Calculated properties

* perovskite BaTiO3 with 1 Ca for Ba and 1 Hf for Ti in 8 formula units, one quasi-random cell, stress-free, space group R3m: HSE06 on r2SCAN+rVV10 geometries (remark: not checked against measurements) theoretical VBM–CBM gap 3.97 eV
* missing N atom near the interface of a SiO2 film on GaN(1-100), 4.4 Å from the interface 1 plane, in GaN, coordinated to 4 Ga: HSE06 (remark: one site in one model) total spin magnetisation in charge state +3 0.00 μB, d_min(Ga–Ga) across the vacancy, q = +3 3.88 Å